Simulation summary

Crystal; Case; Method; Remark; Result
excess sulfur atom in a-TaN; in one cell, at the highest saddle of the easiest endless path, with nearby atoms N 1.65, Ta 2.42, Ta 2.59, Ta 2.60, Ta 2.67, Ta 2.86, Ta 3.05, Ta 3.07 Å away; r2SCAN; "a learned potential made the glass; no mode is imaginary here, as the unstable one also moves the host"; "S vibrational frequency (frozen host, lowest of three modes) 174 cm-1; frequency of the second-lowest of the three sulfur vibrational modes with the host held fixed 345 cm-1; S vib. freq. (highest of 3, fixed host) 483 cm-1"
interstitial S atom in the subsurface layers of the Si/Ti-terminated Ti5Si3(0001) slab; 2.1 S atoms/nm², most stable site up to 2.15 Å deep; rev-vdW-DF2; -; "S vibrational frequency (lowest of three modes, frozen lattice) 342 cm-1; vibrational wavenumber of S in the frozen host (intermediate mode of three) 372 cm-1; frozen-host frequency of the hardest of the three vibrational modes of the sulfur atom 376 cm-1"